Simulation summary

1. Hf2As [P-62m]: r2SCAN density of states N(E) averaged over approximately EF ± 0.2 eV 0.736 states/eV per atom